A Mo atom (bonded to 2 O and 2 Cl, and to F of the surface) of intact adsorbed MoO2Cl2 on F/AlN(0001) at θ = 0.75 F per surface Al (surface concentration Γ = 1.00 nm⁻²) was studied in HSE06 ΔSCF on r2SCAN+rVV10 geometries (remark: not checked against measurements; the slab has an unscreened polarization field; a bond of the surface opens; less sure, as electrons probably drifted into a level that the hole pulls down; less sure for a transition metal in a compound), where its core-level Mo 3d5/2 binding-energy shift (relative to Mo bonded to 2 O and 2 Cl in gaseous MoO2Cl2) equals 0.46 eV.
Within r2SCAN ΔSCF on r2SCAN+rVV10 geometries, a Mo atom (bonded to 6 C, and to 4 Mo of the surface) of intact adsorbed Mo(C6H6)2 on bare Mo(110) (coverage 0.89 per nm²) (remark: not checked against measurements; partly dissociated, with a bond stretched by over 18%; less sure for a transition metal in a compound) is found to have a core-level Mo 3d5/2 binding-energy shift (relative to Mo bonded to 12 C in gaseous Mo(C6H6)2, after adding the adsorbate-free surface's work function) of -0.27 eV, an initial-state part of the Mo 3d5/2 shift (relative to Mo bonded to 12 C in gaseous Mo(C6H6)2, after adding the adsorbate-free surface's work function) of 2.50 eV and a final-state (screening) part of the Mo 3d5/2 shift (relative to Mo bonded to 12 C in gaseous Mo(C6H6)2, after adding the adsorbate-free surface's work function) of -2.77 eV.
A Mo atom (in Cl4Mo; bonded to 4 Cl, and to O and 2 Ir of the surface) of reacted MoCl5 (split into Cl4Mo (on Ir and O) and Cl (on Ir)) on Ir(111), with a quarter layer of O in fcc hollows (2×2) (coverage 0.98 per nm²) was studied in RPBE ΔSCF on r2SCAN+rVV10 geometries (remark: not checked against measurements; other products may be lower; less sure for a transition metal in a compound), where its core-level Mo 3d5/2 binding-energy shift (relative to Mo bonded to 6 C in gaseous hexacarbonylmolybdenum, after adding the adsorbate-free surface's work function) equals 0.02 eV.
A Mo atom (in MoO2; bonded to 2 O, and to 2 Ge of the surface) of the adsorbed product of the step MoO2Cl* → MoO2* + Cl* (earlier: MoO2Cl2 dissociates at its bond to Cl) on bare Ge(100), with buckled dimers (p(2×2)) (coverage 0.78 per nm²) was studied in r2SCAN ΔSCF on r2SCAN+rVV10 geometries (remark: not checked against measurements; the product may have lower forms; less sure, as electrons probably drifted into a level that the hole pulls down; less sure for a transition metal in a compound), where its core-level Mo 3d5/2 binding-energy shift (relative to Mo bonded to 2 O and 2 Cl in gaseous MoO2Cl2) equals -5.94 eV and its final-state (screening) part of the Mo 3d5/2 shift (relative to Mo bonded to 2 O and 2 Cl in gaseous MoO2Cl2) equals -3.26 eV.
A Mo atom (in ClMoO2; bonded to 2 O and Cl, and to 2 O of the surface) of reacted MoO2Cl2 (split into ClMoO2 (on O and Y) and Cl (on Y)) on hydroxyl-terminated bixbyite Y2O3(111) with 3.1 bridging OH groups per square nanometer (surface concentration Γ = 0.52 nm⁻²) was studied in r2SCAN ΔSCF on r2SCAN+rVV10 geometries (remark: not checked against measurements; other products may be lower; less sure, as electrons probably drifted into a level that the hole pulls down; less sure for a transition metal in a compound), where its core-level Mo 3d5/2 binding-energy shift (relative to Mo bonded to 2 O and 2 Cl in gaseous MoO2Cl2) equals -3.58 eV and its final-state (screening) part of the Mo 3d5/2 shift (relative to Mo bonded to 2 O and 2 Cl in gaseous MoO2Cl2) equals -1.70 eV.
Within PBEsol ΔSCF on r2SCAN+rVV10 geometries, a Mo atom (in C12H31MoN4; bonded to 4 N, and to O of the surface) of reacted Mo(NtBu)2(NMe2)2 (turned into C12H31MoN4 (with H from the slab, on O)) on amorphous Al2O3 with 7.2 OH groups/nm² (surface concentration Γ = 0.45 nm⁻²) (remark: not checked against measurements; one small patch, and a learned potential made the glass; the surface is metastable, as it has a lower form; other products may be lower; less sure for a transition metal in a compound) is found to have a core-level Mo 3d5/2 binding-energy shift (relative to Mo bonded to 4 N in gaseous Mo(NtBu)2(NMe2)2) of 0.74 eV.